Computed values

B20 nickel monosilicide (P2_13), (001) facet, 6.7 Å film / r²SCAN / vacuum work function: 4.7 eV; vs experiment: NiSi (Pnma): work function = 4.82 eV
Ga3Ti (Pm-3m), (111) facet, 6.8 Å film / r²SCAN+SOC / electronic density of states near the Fermi level (within about 0.2 eV): 0.523 states/eV per atom
TiSiC2 (R3m), V_C^{×} defect (next to 3 Si and 1 Ti), 64-atom cell, from the pure elements / vdW-DF (remark: doubtful: it includes the strain energy of another functional's geometry) / formation enthalpy: 2.4 eV
MoTe4Br (P-1), freestanding sheet, 1 layer / HSE06@PBE / theoretical band gap: 1.6 eV
Si2CGe (P3m1), Ga_Si defect (3-fold site), 1 in 18 / PW91 (remark: doubtful: it includes the strain energy of another functional's geometry) / substitution energy: -1.2 eV
cubic antiperovskite Na3OCl, Se_Cl defect, 1 in 8 / GGA-PBEsol / net spin magnetisation per cell: 1 μB / largest atomic spin magnetic moment: 0.208 μB
clinoenstatite-type magnesium metagermanate, (001) facet, 10.2 Å film / GGA-PBEsol / surface energy: 1.1 J/m2
ZnK4As2 (R-3m), (11-20) facet, 8.5 Å film / PET-OMAD-S+D3(BJ) (machine-learned potential) / surface energy: 0.5 J/m2
ZrHfCN (R3m), (11-20) facet, 9.8 Å film / r²SCAN / vacuum work function: 3.0 eV
SnZrTe4 (P2/m), freestanding sheet, 1 layer / PBE+D3(BJ) / E_f: -0.3 eV/atom
TiNbO4 (Cmmm), (010) surface, 6.8 Å film / RPBE / vacuum work function: 3.9 eV
TaNb2VO10 (Pm) / DFT-LDA (remark: doubtful) / c: 12.60 Å